{"compound": "a-Al2O3 slab with 7.2 surface OH per nm²", "system": "reaction [C5H9O2]* + Mo(CO)6 → [C5H9O2]Mo(CO)5* + CO at a full inhibitor layer of pivalic acid (bound by tBuCOOH + OH* → C5H9O2* + H2O; 3.6 per nm²), less one molecule per cell,, in-plane cell area 1.11 nm²", "method": "rev-vdW-DF2//r2SCAN+rVV10", "remark": "not checked against measurements; one patch of a glass that a learned potential made; the slab has a lower form", "ΔE‡ relative to the separated reactants [eV]": 1.40, "surface reaction barrier starting from the adsorbed state [eV]": 1.84, "reaction energy with the products still adsorbed, referenced to the separated reactants [eV]": 0.87, "ΔE, separated reactants → separated products [eV]": 1.23}
{"compound": "amorphous InGaZnO4 quenched at 270 K/ps", "system": "O atom (neighbours Ga at 1.86 Å (which has 4 O), In at 2.08 Å (5 O), Zn at 2.24 Å (6 O), In at 2.30 Å (4 O); 3.53 Å from the defect) at an O vacancy holding one H (charge -1; as H on metal; the missing O was bonded to 2 In, 1 Ga and 1 Zn; nearest metals In at 1.9 Å, Ga at 1.9 Å, Zn at 2.0 Å, In at 2.7 Å and Ga at 3.6 Å)", "method": "r2SCAN ΔSCF", "remark": "not checked against measurements; a learned potential made the glass; it may ionize in a larger cell; metals trap two of the electrons, and in HSE06 such forms are almost never as stable as charge +1; without the cell's charged background, about 0.2 eV higher per unit of positive charge", "ΔBE(O 1s) relative to the O mean in the defect-free film [eV]": 0.04}
{"compound": "cubic boron monophosphide", "system": "substitutional Sb impurity at the B site (Sb_B), charge state +2, free-carrier scattering neglected, defect concentration 1 × 10²⁰ cm⁻³", "method": "r2SCAN + T-matrix and Boltzmann transport", "remark": "this method missed its lab check on dopants that give free carriers", "kL (T = 200 K) [W m⁻¹ K⁻¹]": 195, "kL (T = 400 K) [W m⁻¹ K⁻¹]": 109, "kL (T = 600 K) [W m⁻¹ K⁻¹]": 80.5}
{"compound": "wurtzite-type ZnO containing In at 4.17% of cation sites and charge-balancing cation vacancies at 2.08% of cation sites", "system": "σ = 0, monodomain, single SQS configuration, Zn45In2O48", "method": "r2SCAN", "remark": "the same calculation in r2SCAN+rVV10 missed its lab check", "piezo coefficient d33 [pm/V]": 22.4, "piezo coefficient d31 [pm/V]": -8.7, "piezo coefficient d15 [pm/V]": -13.2, "substrate-clamped piezoelectric response d33,f along c [pm/V]": 12.01}
{"compound": "amorphous SiO2 with 4.1 Si-CH3 per nm²", "system": "etch step (*O)3Si(CH3) + HCl(g) → (*O)3SiCl + CH4(g) (HCl replacing CH3), at the Si that starts bonded to O at 1.61, O at 1.64, O at 1.66 and C at 1.84 Å, whose 1.84 Å bond breaks, 1.45 nm² cell", "method": "HSE06-D3(BJ)//r2SCAN+rVV10", "remark": "not checked against measurements; one patch of a glass that a learned potential made; one site of one small amorphous model", "adsorption energy E_ads before reaction (negative = exothermic) [eV]": -0.40}
{"compound": "amorphous In-Ga-Zn oxide (In:Ga:Zn = 1:1:2)", "system": "In atom (neighbours O at 2.08, 2.09, 2.14, 2.22 and 2.23 Å; nearest metal Zn at 3.04 Å; 4.62 Å from the defect) at an O vacancy holding two H (charge +1; as H2; the missing O was bonded to 2 In and 2 Zn; nearest metals In at 2.1 Å, Zn at 2.3 Å, In at 2.6 Å, Zn at 3.0 Å and Ga at 3.4 Å)", "method": "r2SCAN", "remark": "not checked against measurements; a learned potential made the glass; it may ionize in a larger cell; this method's Ga and In couplings were 30 to 70% too small in two measured radicals; the isotropic part lacks core polarization; this form is never the stable one in HSE06", "isotropic hyperfine interaction with the indium-115 nucleus [MHz]": 116, "A_min(¹¹⁵In) (hyperfine principal value of smallest magnitude) [MHz]": 115, "¹¹⁵In hyperfine coupling tensor principal component (intermediate in magnitude) [MHz]": 116, "principal ¹¹⁵In hyperfine coupling constant of greatest magnitude [MHz]": 117}
{"compound": "amorphous In-Ga-Zn oxide (In:Ga:Zn = 1:2:1)", "system": "Ga atom (bonded to 4 O; 2.82 Å from the defect) at interstitial H (charge -1; as H on metal; nearest metals Zn at 1.7 Å, Ga at 1.9 Å, Ga at 2.5 Å, Ga at 2.8 Å and Zn at 3.1 Å)", "method": "HSE06 on r2SCAN geometries", "remark": "such values missed their lab check; a learned potential made the glass; usually not the lowest form at this charge; includes a lasting rearrangement of the glass; the sign means little, as η is near 1", "⁷¹Ga quadrupolar coupling constant C_Q [MHz]": 13.7}
{"compound": "gas-phase dissociative electron attachment e⁻ + SiF3(SMe) → SiF3⁻ + SMe", "method": "ωB97M-V//ωB97X-D3(BJ)", "remark": "not checked against measurements", "thermochemical threshold at 0 K [eV]": 1.51}
{"compound": "SiClI2 on Si-terminated h-MoSi2(10-11)", "method": "r2SCAN+rVV10//rev-vdW-DF2", "remark": "the same calculation in rev-vdW-DF2 missed its lab check; the surface itself rearranges; some starts fell apart, so it may be short-lived", "reaction energy of formation from gaseous HCl, SiH4, HI and H2 [eV]": -3.51}
{"compound": "zinc-blende ZnSe", "space_group": "F-43m, no. 216", "system": "substitutional Sb impurity at the Se site (Sb_Se), each chemical potential set to the energy per atom of the pure element", "method": "HSE06", "remark": "not checked against measurements", "defect formation energy at mid-gap [eV]": 2.81, "favored charge state for the Fermi level at the gap center [e]": -1, "formation energy in the +1 charge state with the Fermi level at the valence band maximum [eV]": 2.56, "formation energy in the 0 charge state with the Fermi level at the valence band maximum [eV]": 3.03, "formation energy in the -1 charge state with the Fermi level at the valence band maximum [eV]": 4.01}
{"compound": "reaction Al(iPr-amd)I* → Al(iPr-amd)* + I* on Al/Co-terminated CoAl(110)", "system": "iPr-amd: N,N'-diisopropylacetamidinate", "method": "rev-vdW-DF2", "breaking Al-I bond distance at the TS [Å]": 4.47, "imaginary frequency of the transition state (magnitude, rigid slab) [1/cm]": 27, "Q_ads^TS (Bader, net) [e]": 0.48, "zero-point energy correction to the forward activation energy [eV]": -0.03}
{"compound": "a bilayer of α-In2Se3-type Ga2Se3 (fourfold side down) with its upper layer shifted 1/6 of the cell's long diagonal from AbBcA AcCbA stacking", "system": "sites lettered from the bottom, anions in capitals, AbBcA BaAcB is at 1/3", "method": "r2SCAN+rVV10", "remark": "not checked against measurements", "energy relative to AbBcA BaAcB stacking [meV per unit cell]": 40.63, "interlayer spacing d (between the facing atomic planes) [Å]": 3.511, "potential step (top vacuum minus bottom vacuum) [mV]": -2433.6}
{"compound": "amorphous indium gallium zinc oxide with an atomic ratio of In:Ga:Zn = 3:1:2", "system": "Zn atom (bonded to 4 O; 3.82 Å from the defect) at interstitial H (charge -1; as a hydroxyl; nearest metals In at 2.6 Å, In at 2.6 Å, Ga at 2.7 Å, Zn at 2.8 Å and In at 3.1 Å)", "method": "r2SCAN", "remark": "not checked against measurements; a learned potential made the glass; it may ionize in a larger cell; metals trap two of the electrons, and in HSE06 such forms are almost never as stable as charge +1; without the cell's charged background, about 0.2 eV higher per unit of positive charge; with the core hole its sign may differ", "Zn 1s binding energy shift in the initial-state approximation, relative to the Zn mean in the pristine film [eV]": -0.34, "initial-state Zn 1s core-level binding energy shift relative to the same atom in the defect-free structure [eV]": -0.02}
{"compound": "MgCl2 (bulk)", "space_group": "R-3m", "system": "etch reaction MgCl2(s) + 2 CH3CN(g) → MgCl2(CH3CN)2(g)", "method": "ωB97M-V//r2SCAN+rVV10", "remark": "only r2SCAN+rVV10 has a lab check's verdict", "ΔE_rxn per atom removed (overall reaction) [eV]": 0.83}
{"compound": "beta-trisilicon tetranitride", "space_group": "P6_3/m, no. 176", "system": "As interstitial defect (As_i), charge state +2, 1 unpaired electron, free-carrier scattering neglected, defect concentration 1×10²⁰ cm⁻³, directionally averaged", "method": "r2SCAN + T-matrix and Boltzmann transport", "remark": "this method missed its lab check on dopants that give free carriers; the defect's scattering is probably a little low; leaves out scattering by the defect's spin or reorientation; this method makes the pure crystal's conductivity far too high; rough, as an atom is too loosely held to be harmonic", "κph at room temperature for a 20 nm phonon-boundary scattering length [W m⁻¹ K⁻¹]": 20.8, "κph at room temperature for a 100 nm phonon-boundary scattering length [W m⁻¹ K⁻¹]": 46.5, "κph at room temperature for a 1000 nm phonon-boundary scattering length [W m⁻¹ K⁻¹]": 86.8}
{"compound": "rhodium aluminide", "space_group": "Pm-3m, no. 221", "system": "freestanding 1.55-nm-diameter nanowire oriented along the [111] direction, periodic Al37Rh37 cell of 74 atoms, current parallel to the wire, at 300 K", "method": "r2SCAN", "remark": "not checked against measurements; a slightly lower magnetic state may exist; the k-mesh may miscount a channel", "conductance in the ballistic limit [G₀]": 8.81, "Sharvin conductance per unit cross section GSh/A [×10¹⁵ S/m²]": 0.360, "ratio of ballistic conductance per cross-sectional area to that of the bulk": 0.861, "conductivity normalised by its bulk value at the same constant τ": 0.291}
{"compound": "otherwise hydrogen-covered (0001) face of 4H-SiC with bilayer steps", "system": "reaction PH3(g) → PH2* + H* (dissociative adsorption; PH2 goes to the Si atom and H to the C atom) at an atom of a step's edge and the lower terrace's nearest (bare C and bare Si), in-plane supercell area 2.62 nm²", "method": "rev-vdW-DF2//r2SCAN+rVV10", "remark": "r2SCAN+rVV10 missed its lab check on barriers", "barrier height referenced to the adsorbed state [eV]": 0.11, "ΔETS with reactants at infinite separation as reference [eV]": -1.36, "activation energy of the reverse reaction [eV]": 2.14}
{"compound": "amorphous indium gallium zinc oxide with an atomic ratio of In:Ga:Zn = 4:1:1", "system": "O atom (bonded to 2 In and 1 Ga; 2.63 Å from the defect) at interstitial H (charge -1; as H on metal; nearest metals Zn at 1.7 Å, In at 2.1 Å, Ga at 2.2 Å, In at 3.2 Å and In at 3.7 Å)", "method": "r2SCAN", "remark": "not checked against measurements; a learned potential made the glass; usually not the lowest form at this charge; includes a lasting rearrangement of the glass; without the cell's charged background, about 0.2 eV higher per unit of positive charge; with the core hole its sign may differ", "O 1s binding energy shift in the initial-state approximation, relative to the O mean in the pristine film [eV]": 0.14, "initial-state O 1s core-level binding energy shift relative to the same atom in the defect-free structure [eV]": -0.10}
{"compound": "CH3CH2CH2CH3 on Al-terminated Al3Ti(110)", "method": "r2SCAN+rVV10//rev-vdW-DF2", "remark": "the same calculation in rev-vdW-DF2 missed its lab check on binding energies", "Gibbs free energy change on adsorption (harmonic) at 200 °C and 10 Pa [eV]": 0.78, "Gibbs free energy change on adsorption (harmonic) at 300 °C and 10 Pa [eV]": 1.00, "Gibbs free energy change on adsorption (harmonic) at 400 °C and 10 Pa [eV]": 1.22}
{"compound": "otherwise clean GaN(11-20)", "system": "reaction H2O(g) + H* → OH* + H2(g) (exchange with a surface group; the molecule's H atom bonds to the surface group's H atom, and the rest of the molecule stays on the surface) at a surface Ga atom, A_cell = 1.14 nm²", "method": "HSE06-D3(BJ)//r2SCAN+rVV10", "remark": "not checked against measurements", "adsorption energy E_ads of the reactant (negative = exothermic) [eV]": -1.68, "E(separated products) − E(separated reactants) [eV]": -0.43, "ΔE_rxn from separated reactants to products still adsorbed on the surface [eV]": -0.61, "ΔE_des (gaseous product) [eV]": 0.18}
{"compound": "the gas-phase reaction TeHMe → Te + CH4", "method": "ωB97M(2)//PBE0-D3(BJ)", "remark": "not checked against measurements; the products need a change of spin", "Δ‡H at 298 K (one step) [kJ mol⁻¹]": 168.1}
{"compound": "a-Ga-Zn-O (Ga:Zn = 5:1) containing an F_i defect", "system": "fluoride site at q = -1, bond lengths F–Ga 1.96 Å and F–Zn 2.04 Å, EF at the CBM, referenced to ½F2", "method": "HSE06 (relaxed in HSE06)", "remark": "a learned potential made the glass; not checked against measurements; one site in one model", "defect formation energy, q = -1 [eV]": -3.69}
{"compound": "unsaturated bond on a Ga atom bonded to three N atoms, close to the interface of SiO2 on the polar faces of GaN", "system": "0.7 Å into the GaN from interface 1, the Ga face, (0001), of GaN against SiO2, total charge 0, reaction: Ga• + H2 → Ga-H + H", "method": "HISS", "remark": "one path at one site in one model; the released atom ends up bonded, not free; an end point may not be fully relaxed; not checked against measurements", "barrier for the forward reaction [eV]": 0.91, "reverse reaction barrier [eV]": 0.47, "reaction energy, ΔE [eV]": 0.45}
{"compound": "trisilylamine adsorbed on Si(100)-(2×1), with one NH2 and one H on each dimer, and every NH2 on the same side of the row", "system": "not dissociated, surface concentration 0.85E14 cm-2", "method": "r2SCAN+rVV10", "shortest nonbonded Si···N distance between adsorbate Si and surface N [Å]": 3.00, "largest-magnitude change in Si-N bond length on adsorption (signed) [Å]": 0.018}
{"compound": "amorphous In-Ga-Zn oxide (In:Ga:Zn = 1:3:2)", "system": "O atom (neighbours Zn at 1.90 Å (which has 3 O), Zn at 1.98 Å (4 O), Zn at 1.98 Å (4 O), Zn at 2.07 Å (4 O); 2.48 Å from the defect) at an O vacancy holding one H (charge +1; as H on metal; the missing O was bonded to 1 In, 1 Ga and 2 Zn; nearest metals Ga at 1.7 Å, Zn at 2.1 Å, Zn at 2.3 Å, In at 2.8 Å and Ga at 3.5 Å)", "method": "r2SCAN ΔSCF", "remark": "not checked against measurements; a learned potential made the glass; without the cell's charged background, about 0.2 eV higher per unit of positive charge", "ΔBE(O 1s) relative to the O mean in the defect-free film [eV]": -0.19}
{"compound": "freestanding ZrO2 membrane with (111) faces and 5 cation layers, derived from the polar oIII polymorph (Pca2_1)", "system": "polar axis [001], coverage of 4 H2O per 46 Å² on each face, with 1 H⁺ per 46 Å² shifted from the positive face to the negative face", "method": "r2SCAN+rVV10", "remark": "the same calculation in HSE06 missed its lab check; some molecules are loosely bound and turn easily; sensitive to the arrangement of H; the k-mesh can miss a band edge", "bulk-referenced ionization potential of the positively polarized surface [eV]": 6.25, "bulk-referenced ionization potential of the negatively polarized surface [eV]": 5.42}
{"compound": "gaseous AsCl2(OtBu)⁻", "system": "doublet, anion of: (tert-butoxy)dichloroarsine", "method": "ωB97X-D3(BJ)", "distance from central As to ligand Cl [Å]": 2.497, "internuclear separation R(As–O) [Å]": 1.765, "Cl-As-Cl bond angle [deg]": 163, "θ(Cl–As–O) [deg]": 92}
{"compound": "Co/Si-terminated CoSi2(110) with one Si atom 3.8 Å below the surface replaced by Cu", "method": "r2SCAN+rVV10 on rescaled rev-vdW-DF2 geometries", "remark": "the same calculation in rev-vdW-DF2 missed its lab check on pure metals", "formation energy of substitutional Cu on the Si site (referenced to the elemental solids) [eV]": 1.64}
{"compound": "amorphous indium gallium zinc oxide with an atomic ratio of In:Ga:Zn = 2:1:1", "system": "O atom (bonded to 3 In and 1 Ga at 2.01 to 2.27 Å), pristine, quenched model 4", "method": "r2SCAN", "remark": "such values missed their lab check; a learned potential made the glass; the sign means little, as η is near 1", "¹⁷O C_Q [MHz]": -1.96, "quadrupole asymmetry parameter η": 0.92}
{"compound": "wolfram", "space_group": "Pm-3n, no. 223", "system": "neutral vacancy (V_W)", "method": "r2SCAN", "remark": "not checked against measurements", "formation energy [eV]": 3.76}
{"compound": "an isolated pair of neutral V and Fe atoms", "system": "lowest electronic state found, classical scattering by the repulsive part of the potential, V striking Fe at rest, by laboratory energy", "method": "scalar-relativistic r2SCAN", "remark": "not checked against measurements", "nuclear stopping cross section at 191 eV [eV Å²]": 265, "nuclear stopping cross section at 574 eV [eV Å²]": 505, "nuclear stopping cross section at 1912 eV [eV Å²]": 945, "nuclear stopping cross section at 5737 eV [eV Å²]": 1460}
{"compound": "amorphous GeS2", "system": "one He atom, at one cell's lowest site, centred 3.29 Å from the nearest atom of the undisturbed glass, closest contact He to S 3.29 Å", "method": "r2SCAN on r2SCAN+rVV10 geometries", "remark": "not checked against measurements; a learned potential made the glass", "incorporation energy E_inc (free-gas reference, negative means bound) [eV]": 0.01}